Computed values

Formula & Case & Theory & Remark & Log10 of the uptake rate on TiN(100) over that on SiO2 (250 °C) \\
\hline
clean TiN(100) vs. a-SiO2 with 4.1 OH/nm² & initial uptake of MoO2Br2 after the inhibitor (dimethylamino)trimethylsilane (100 Pa; a full layer wherever it stays), precursor at 10 Pa & transition-state theory on optB88-vdW//r²SCAN+rVV10 (no better than guessing on published processes) & r2SCAN+rVV10 missed its lab check on sticking probabilities; first steps on ideal surfaces, not a film's selectivity; one patch of a glass that a learned potential made; the slab has a lower form; this approach missed its lab check on selectivity & 13.2 \\